Computed values

When Cs3SrCa2F9 (P-3m1) is calculated with r2SCAN meta-GGA, the electron density of states mass is 0.46 m_e, the effective density of conduction states at 300 K is 7.8e+18 per cm³, the distance to the next conduction band is 0.89 eV, the hole mass is 9.5 m_e, the hole density of states mass is 24 m_e and the effective density of valence states at 300 K is 3e+21 per cm³.
We ran r2SCAN meta-GGA on Ca4YbO(BO3)3 (Cm) and found that its electron density of states mass is 14 m_e, its effective density of conduction states at 300 K is 1.3e+21 per cm³, its distance to the next conduction band of its spin is 3.82 eV, its distance to the conduction bottom of the other spin is 3.88 eV, its hole mass is 5.9 m_e and its hole density of states mass is 7.0 m_e.
We ran r2SCAN meta-GGA on KBe2PH2 (No. 63) and found that its electron density of states mass is 0.70 m_e, its effective density of conduction states at 300 K is 1.5e+19 per cm³, its distance to the next conduction band is 0.77 eV, its hole mass is 1.0 m_e, its hole density of states mass is 1.3 m_e and its effective density of valence states at 300 K is 3.7e+19 per cm³.
When Na3Cd2RuO6 (No. 12) is calculated with r2SCAN meta-GGA, the electron density of states mass is 8.1 m_e, the effective density of conduction states at 300 K is 5.8e+20 per cm³, the distance to the next conduction band of its spin is 0.12 eV, the hole mass is 5.2 m_e, the hole density of states mass is 9.6 m_e and the effective density of valence states at 300 K is 7.4e+20 per cm³.